## NiO, (001) surface slab, thickness of about 8 Å, with substitution of the outermost Ni by Mg
WC results
work function: 3.37 eV

## MnP-type PtSi(001) surface, 15.0 Å slab
GGA-PBEsol results
work function: 4.82 eV
experiment: PtSi (Pnma): work function = 5.4 eV (approximate mid-value of reported values)

## Co3Pd4 [C2/m], (100) surface, 5.2 Å film
DFT-LDA results
work function: 5.09 eV

## Au, (111) film, about 7 Å thick
revPBE results
work function: 5.11 eV

## HfZrN2 [P-6m2], (11-20) surface, 7.9 Å film
GGA-PBEsol results
work function: 3.81 eV

## ordered W0.5Mo0.5(010) surface [Cmmm], 11.2 Å slab
r2SCAN+rVV10 results
work function: 4.74 eV

## hcp Tc(10-10) surface, 9.4 Å slab
GGA-PBEsol results
work function: 4.57 eV
experiment: Tc (P63/mmc): work function = 4.88 eV (polycrystal)

## WC-type VN(11-20) surface, 6.9 Å slab
GGA-PBE results
work function: 4.09 eV
experiment: VN (Fm-3m): work function = 3.56 eV

## Zr3CN2 [Immm], (010) surface, 6.9 Å film
GGA-PBE results
work function: 2.55 eV

## Al3Cu(010) surface [R-3m], 4.2 Å slab
r²SCAN results
work function: 4.58 eV

## InSn(010) surface [C2/m], 10.1 Å slab
GGA-PBEsol results
work function: 4.03 eV

## Si2CO2, substitutional Al on the Si site (AlSi) in a sheet, substituted fraction x = 1/8
GGA-PBEsol results
remark: doubtful
work function: 7.04 eV